{"formula": "Ni8H", "sg": "P-3m1", "xc": "r²SCAN", "magnetic moment [μB/atom]": 0.00}
{"formula": "CsVCl3", "sg": "P6_3/mmc", "xc": "r2SCAN+rVV10", "magnetic moment [μB/atom]": 0.00}
{"formula": "NiSe4S2Br2", "sg": "P-1", "xc": "r2SCAN+rVV10", "magnetic moment [μB/atom]": 0.00}
{"formula": "EuCuSi", "sg": "Pnma", "xc": "r²SCAN", "magnetic moment [μB/atom]": 0.00}
{"formula": "VTcF6", "sg": "R-3", "xc": "r2SCAN+U+rVV10", "magnetic moment [μB/atom]": 0.00}
{"formula": "CoTeO4", "sg": "P2_1/c", "xc": "r2SCAN+U", "magnetic moment [μB/atom]": 0.00}
{"formula": "Ba2Bi2O2S3", "sg": "C2/m", "xc": "r2SCAN+rVV10", "magnetic moment [μB/atom]": 0.00}
{"formula": "HoClF2", "sg": "P42/mnm", "xc": "r²SCAN", "remark": "4f moments left out", "magnetic moment [μB/atom]": 0.00}
{"formula": "Nb7B4C4", "sg": "Immm", "xc": "r²SCAN", "magnetic moment [μB/atom]": 0.00}
{"formula": "NiTiN2", "sg": "R-3m", "xc": "r2SCAN+rVV10", "magnetic moment [μB/atom]": 0.00}
{"formula": "CuI2", "sg": "C2/m", "xc": "r2SCAN+D4", "magnetic moment [μB/atom]": 0.00}
{"formula": "YFe2AsF4", "sg": "C2/m", "xc": "r2SCAN+U", "magnetic moment [μB/atom]": 0.00}
{"formula": "Pb(OH)2·H2O", "sg": "P2_1", "xc": "r2SCAN+rVV10", "magnetic moment [μB/atom]": 0.00}
{"formula": "RbZn2Sb2", "sg": "I4/mmm", "xc": "GGA-PBE", "magnetic moment [μB/atom]": 0.00}
{"formula": "BaThF6", "sg": "P-6", "xc": "PBE0", "magnetic moment [μB/atom]": 0.00}
{"formula": "Be5P4N10", "sg": "P-4", "xc": "GGA-PBE", "magnetic moment [μB/atom]": 0.00}
{"formula": "Ca2GdRuO6", "sg": "C2/m", "xc": "r²SCAN", "magnetic moment [μB/atom]": 0.00}
{"formula": "Cs2Au3S2I", "sg": "R-3m", "xc": "GGA-PBE", "magnetic moment [μB/atom]": 0.00}
{"formula": "CuOsO3", "sg": "C2/m", "xc": "r²SCAN", "magnetic moment [μB/atom]": 0.00}
{"formula": "Cr5Ge3", "sg": "I4/mcm", "xc": "r²SCAN", "magnetic moment [μB/atom]": 0.00}
{"formula": "ordered Cs2SbBr1.5Cl4.5", "sg": "Cmm2", "xc": "HSEsol", "magnetic moment [μB/atom]": 0.00}
{"formula": "BaU2Te6", "sg": "Amm2", "xc": "GGA-PBE", "magnetic moment [μB/atom]": 0.50}
{"formula": "Sr3NiRhO6", "sg": "R-3c", "xc": "r2SCAN+U", "magnetic moment [μB/atom]": 0.09}
{"formula": "BiOBr", "sg": "P213", "xc": "HSEsol", "magnetic moment [μB/atom]": 0.00}
{"formula": "AgICl8", "sg": "C2/c", "xc": "GGA-PBE", "magnetic moment [μB/atom]": 0.00}
{"formula": "Tl2SrO4", "sg": "Pnma", "xc": "HSE06", "magnetic moment [μB/atom]": 0.00}
{"formula": "perovskite CsCaH3", "xc": "GGA-PBE", "magnetic moment [μB/atom]": 0.00}
{"formula": "alpha-BeH2", "sg": "Ibam", "xc": "r²SCAN", "magnetic moment [μB/atom]": 0.00}
{"formula": "TiFeH6", "sg": "R-3", "xc": "GGA-PBE", "magnetic moment [μB/atom]": 0.00}
{"formula": "AgMoF8", "sg": "I-4m2", "xc": "r2SCAN+U", "magnetic moment [μB/atom]": 0.00}
{"formula": "Rb2In3", "sg": "I4/mmm", "xc": "r²SCAN", "magnetic moment [μB/atom]": 0.00}
{"formula": "PbSiF6", "sg": "F-43m", "xc": "GGA-PBE", "magnetic moment [μB/atom]": 0.00}